DFT results

formula & symmetry & case & theory & remark & result & lab value \\
\hline
orthorhombic Y$_{20}$CrSi$_{11}$ & No. 38 & - & DFT (r2SCAN) & - & max. atomic moment 3.81 μB; spontaneous magnetization 0.05 T; spin polarization ratio at the Fermi energy (absolute value) 20 %; energy of the lowest non-ferromagnetic order relative to the ferromagnetic state 12 meV per magnetic atom & - \\
Rb2TeSe4 & C2/m & (110) surface & r²SCAN+rVV10 & - & surface energy per unit area 0.26 J/m2 & - \\
rhombohedral La$_{3}$BiO$_{6}$ & No. 148 & - & DFT (r2SCAN) & - & single-particle level of the hole polaron measured from the VBM 1.95 eV; energy gain upon hole self-trapping 0.88 eV & - \\
tetragonal Fe$_{5}$GeB$_{2}$ & No. 140 & - & DFT (r2SCAN) & - & max. atomic moment 2.63 μB; spontaneous magnetization 1.66 T; spin polarization ratio at the Fermi energy (absolute value) 44 %; energy of the lowest non-ferromagnetic order relative to the ferromagnetic state 23 meV per magnetic atom & - \\
Zn2TeS & I-42d & - & DD-r²SCANH with spin-orbit coupling & - & calculated band gap 2.74 eV & ZnS0.5Te0.5 (alloy): band gap = 2.36 eV \\
monoclinic TaV$_{2}$W$_{2}$Si$_{10}$(001) & No. 5 & - & learned potential, on a structure that it relaxed and DFT didn't & - & hydrogen adsorption energy predicted by a machine-learning interatomic potential on a structure optimised by the potential rather than by DFT -0.30 eV; sulfur adsorption energy predicted by a machine-learning interatomic potential on a structure optimised by the potential rather than by DFT -2.25 eV; E$_{ads}$(H) − E$_{ads}$(S) from an MLIP (MLIP-relaxed structure, no DFT relaxation) 1.95 eV & - \\
tetragonal Ba$_{2}$Nb$_{5}$O$_{9}$ & No. 123 & - & DFT (r2SCAN) & - & crystal density 6.86 g/cc; E$_{compound}$ − E$_{competing}$ phases -11 meV per atom; energy of cohesion 6.68 eV atom⁻¹; N(E$_{F}$) 0.14 per eV per atom & - \\
cubic Cd$_{3}$ZnTe$_{4}$ & No. 215 & - & DD-r²SCANH with spin-orbit coupling & - & DD-r²SCANH E$_{g}$(min. direct) − E$_{g}$(fundamental) 0.00 eV & - \\
monoclinic Nb$_{2}$As$_{4}$O$_{15}$(100) & No. 4 & - & DFT (r2SCAN) & - & surface energy per unit area 0.66 J/m2 & - \\
orthorhombic palladium diarsenide & No. 58 & - & DFT (r2SCAN) & - & bulk modulus 118 GPa & - \\
hexagonal Sr$_{5}$Al$_{6}$ & No. 187 & ion: N, by: interstitial, directions: 1 & r²SCAN (on a learned potential's structures, which DFT didn't relax again where its forces were small, with any size correction from that potential's own relaxations) & - & lowest energy barrier for long-range migration of interstitial N 1.13 eV & - \\
cubic Laves phase lanthanum dialuminide(100) & - & - & r²SCAN+rVV10 & - & WF 3.23 eV & - \\
Cd4BeSe5 & I-4 & carriers: electrons & hybrid DFT (HSE06) & or more & min[E$_{CB2}$(k) − E$_{CB1}$(k)] for k near the CBM (HSE06) 3 eV & - \\
tetragonal Ba$_{6}$Al$_{2}$O$_{8}$(O$_{2}$) & No. 87 & - & DFT (r2SCAN) & - & crystal density 5.46 g/cc; E$_{compound}$ − E$_{competing}$ phases 54 meV per atom; energy of cohesion 5.50 eV atom⁻¹ & - \\
K2CuNbSe4 & Fddd & - & r²SCAN+rVV10 & - & mean atomic volume 28.4 A^3/atom & - \\
pyrochlore lutetium stannate & - & - & a search for hops corrected in HSE06 (with a learned potential, which alone relaxed some or all structures) & here with no correction for the supercell's size & HSE06-calculated migration energy E$_{m}$ of Cu_i along the easiest route 1.712 eV & - \\
monoclinic Hf$_{6}$N$_{5}$ & No. 12 & neutral nitrogen-site vacancy, μ_N at the N-rich limit & DFT (r2SCAN) & - & formation energy 3.68 eV & - \\
triclinic Pd$_{13}$Sn$_{2}$ & No. 2 & - & r²SCAN+rVV10 & - & net magnetization 0.00 μB per atom & - \\
Sr$_{3}$Y$_{2}$Ge$_{3}$O$_{12}$ garnet & - & start: r²SCAN & GW (G₀W₀@r²SCAN) & - & calculated band gap 5.93 eV & - \\
triclinic P$_{2}$S$_{7}$ & No. 2 & - & hybrid DFT (HSE06) & - & calculated band gap 2.73 eV & - \\
trigonal Pt$_{2}$Bi$_{3}$Te(0001) & No. 164 & - & r²SCAN+D4 & - & surface energy per unit area 0.41 J/m2 & - \\
orthorhombic ScTi$_{4}$N$_{5}$(010) & No. 71 & - & DFT (r2SCAN) & on (010), O next to Sc, H to N and Sc & r2SCAN activation energy for dissociation of adsorbed H$_{2}$O 0.18 eV; r2SCAN saddle-point energy for H$_{2}$O dissociation -0.449 eV & - \\
monoclinic Ba$_{7}$YbW$_{16}$O$_{48}$ & No. 8 & - & r²SCAN+U & - & crystal density 7.54 g/cc; E$_{compound}$ − E$_{competing}$ phases 86 meV per atom & - \\
rhombohedral InGeTe & No. 166 & - & hybrid DFT (HSE06) & - & calculated band gap 0.19 eV & - \\